First-principles data

We ran r2SCAN+rVV10 on SiF4 adsorbed on amorphous HfO2 with 6.7 F per nm² (coverage 0.84 per nm², intact) (remark: one small patch, and a learned potential made the glass; the surface is metastable, as it has a lower form; a bond of the surface opens) and found that its shortest interfacial F-Hf bond, adsorbate F to substrate Hf is 2.15 Å, its shortest interfacial Si-O bond, adsorbate Si to substrate O is 1.64 Å and its largest change in Si-F bond length on adsorption is 0.202 Å.